Hf4InC2Sb, film with its surfaces parallel to the (11-20) planes, about 8 Å thick (on the ordered crystal's own axes), with As for the outermost Sb by N12 → density of states within about 0.2 eV of the Fermi level 0.532 states/eV per atom
Pt2CuIn4(10-11) (R-3m, rhombohedral), 11.0 Å film by DFT (LDA) → density of states within about 0.2 eV of the Fermi level 0.414 states/eV per atom
Co2NiAg(110) (P4mm, tetragonal), 5.5 Å film by AM05 → density of states within about 0.2 eV of the Fermi level 1.119 states/eV per atom, spin polarisation near the Fermi level -73.48 %, largest spin moment on one atom 1.836 μB
MgTaPt2(110) (P4/mmm, tetragonal), 12.1 Å film by DFT (PBEsol) → density of states within about 0.2 eV of the Fermi level 0.613 states/eV per atom
YIr4Ge6(001) (I-42m, tetragonal), 8.9 Å film by DFT (PBEsol) → density of states within about 0.2 eV of the Fermi level 0.377 states/eV per atom
MnNi5(100) (Cmmm, orthorhombic), 5.2 Å film by vdW-DF2 → density of states within about 0.2 eV of the Fermi level 1.724 states/eV per atom, spin polarisation near the Fermi level -36.42 %, largest spin moment on one atom 3.648 μB
PrCd2 (P6/mmm, hexagonal) by DFT (LDA) → density of states within about 0.2 eV of the Fermi level 1.808 states/eV per atom, mean Fermi velocity 1.238 10⁵ m/s, spin polarisation near the Fermi level 77.89 %, largest spin moment on one atom 2.831 μB
Mn3Fe2Co2 (R3m, rhombohedral) by DFT (PBEsol) → density of states within about 0.2 eV of the Fermi level 1.467 states/eV per atom
Y3PtZn3Si2, film with its surfaces parallel to the (10-10) planes, about 12 Å thick (on the ordered crystal's own axes) by DFT (r2SCAN) → density of states within about 0.2 eV of the Fermi level 0.435 states/eV per atom
YPt4Ge, film with its surfaces parallel to the (001) planes, about 14 Å thick (on the ordered crystal's own axes), with Sc for the outermost Y by MVS → density of states within about 0.2 eV of the Fermi level 0.395 states/eV per atom
Ru2IrO6, film with its surfaces parallel to the (0001) planes, about 8 Å thick ({111} on the underlying cubic axes), with Se for the outermost O by PBEsol+SOC → density of states within about 0.2 eV of the Fermi level 0.634 states/eV per atom, largest spin moment on one atom 1.108 μB, largest orbital moment on one atom, in size 0.094 μB
ScZrSnC(11-20) (P6_3mc, hexagonal), 8.3 Å film by EV93 → density of states within about 0.2 eV of the Fermi level 0.575 states/eV per atom
FeCoPBr (Pmm2) by rev-vdW-DF2 → density of states within about 0.2 eV of the Fermi level 0.696 states/eV per atom, mean Fermi velocity 2.238 10⁵ m/s
InGa2N2As(010) (Imm2, orthorhombic), 3.6 Å film by vdW-DF3-opt2 → density of states within about 0.2 eV of the Fermi level 0.108 states/eV per atom
Pd3CuGa2(101) (P4/mmm, tetragonal), 11.7 Å film by hybrid DFT (HSE06) → density of states within about 0.2 eV of the Fermi level 0.262 states/eV per atom
LiCu2Si (Fm-3m), (110) surface, 6.0 Å film by hybrid DFT (HSE06) → density of states within about 0.2 eV of the Fermi level 0.329 states/eV per atom
TiCu3 (P63/mmc) by DFT (r2SCAN) → density of states within about 0.2 eV of the Fermi level 0.922 states/eV per atom
TaRh3 (P6_3/mmc, hexagonal) by WC → density of states within about 0.2 eV of the Fermi level 0.668 states/eV per atom
Sc2PdCuAl4(110) (Amm2, orthorhombic), 8.8 Å film by DFT (PBEsol) → density of states within about 0.2 eV of the Fermi level 0.613 states/eV per atom
Ba2SrMg(110) (P4/mmm, tetragonal), 18.3 Å film by DFT (LDA) (remark: doubtful) → density of states within about 0.2 eV of the Fermi level 1.384 states/eV per atom
CaNi2Ga2, film with its surfaces parallel to the (100) planes, about 8 Å thick by vdW-DF3-opt2 → density of states within about 0.2 eV of the Fermi level 0.570 states/eV per atom
Mg3Y3CuZn2(10-10) (P-62m, hexagonal), 19.2 Å film by DFT (r2SCAN) → density of states within about 0.2 eV of the Fermi level 0.905 states/eV per atom
TaSn2PtSe8 (Pm, monoclinic), 2D sheet, 1 layer by r2SCAN+rVV10 → density of states within about 0.2 eV of the Fermi level 0.251 states/eV per atom
Ca3Au2AgIn3 (P-62m), (10-10) surface, 6.8 Å film by WC (remark: doubtful) → density of states within about 0.2 eV of the Fermi level 0.513 states/eV per atom
RhAg8(001) (I4/mmm, tetragonal), 6.1 Å film by vdW-DF-C09 (remark: doubtful) → density of states within about 0.2 eV of the Fermi level 0.383 states/eV per atom
Y2CoAg (P4/mmm), (110) surface, 9.5 Å film by hybrid DFT (HSE06) (remark: doubtful) → density of states within about 0.2 eV of the Fermi level 0.527 states/eV per atom
Ta4CN3(11-20) (P-6m2, hexagonal), 7.4 Å film by DFT (PBEsol) → density of states within about 0.2 eV of the Fermi level 0.535 states/eV per atom
La2CuAl6Si4(10-11) (R-3m, rhombohedral), 3.6 Å film by DFT (PBEsol) → density of states within about 0.2 eV of the Fermi level 0.579 states/eV per atom
FeIn2S4 (I-42m) by LDA+SOC → density of states within about 0.2 eV of the Fermi level 0.443 states/eV per atom, largest spin moment on one atom 3.091 μB, largest orbital moment on one atom, in size 0.106 μB
Y4AgZn (P4/mmm, tetragonal) by WC → density of states within about 0.2 eV of the Fermi level 1.409 states/eV per atom
Ti2GaN (R3m), (11-20) surface, 7.4 Å film by HISS → density of states within about 0.2 eV of the Fermi level 0.405 states/eV per atom
MgZnO2, film with its surfaces parallel to the (001) planes, about 12 Å thick ({110} on the underlying cubic axes), with Cu for the outermost Zn by DFT (LDA) (remark: doubtful: the run may have ended in a false, metastable or unconverged electronic or spin state) → density of states within about 0.2 eV of the Fermi level 0.491 states/eV per atom, largest spin moment on one atom 0.000 μB